With transition-state theory on optB88-vdW//r2SCAN+rVV10, we obtain for the reaction O-H* + HfCpCl3 → O-Hf(C5H5)Cl2* + HCl (HfCpCl3 = trichloro(cyclopentadienyl)hafnium) at a full inhibitor layer of (dimethylamino)trimethylsilane (bound by SiMe3(NMe2) + H* → SiC3H9* + C2H7N; 2.5 per nm²) on a-HfO<sub>2</sub> with a surface OH coverage of 6.7 per nm² (surface cell area 1.19 nm², p = 10 Pa) (remark: not checked against measurements; from a constrained structure, not a true saddle; one patch of a glass that a learned potential made; with estimated vibrations) an Arrhenius activation energy of the reaction from the adsorbed state at 250 °C of 1.45 eV and a log10 of the reactive sticking probability at 250 °C of -12.7.